Simulation summary

crystal	space group	method	remark	enthalpy of mixing ΔH_mix from the P31m end members Rh3P3I5Cl and Ir3P3I5Cl [meV per atom]
IrRh2P3I5Cl	Cm	vdW-DF-cx	doubtful: it includes the strain energy of another functional's geometry	-1.684